DFT results

compound; system; theory; remark; shift in N 1s core-electron binding energy (CEBE) from N coordinated to 2 C and one Hf in an isolated HfCp(NMe2)3 molecule [eV]; initial-state N 1s binding-energy shift vs. N bound to 2 C and Hf in gas-phase CpHf(NMe2)3 [eV]; ΔBE_final(N 1s) (screening term, vs N bonded to 2 C and Hf in gas-phase HfCp(NMe2)3) [eV]
α-cristobalite SiO2 (101) with silanol number αOH = 4.9 nm⁻² (single silanols); "N atom (in C8H12HfNO2; bonded to 2 C and Hf) of the adsorbed product of the step O-Hf(C5H5)(NMe2)2* + HCOOH → O-Hf(C5H5)(NMe2)(O2CH)* + HNMe2 (earlier: HfCp(NMe2)3 binds at O-H and loses NMe2 as HNMe2), surface coverage 0.61 nm⁻²"; r²SCAN ΔSCF on r²SCAN+rVV10 geometries; "not checked against measurements; the product may have lower forms"; 0.19; 0.75; -0.56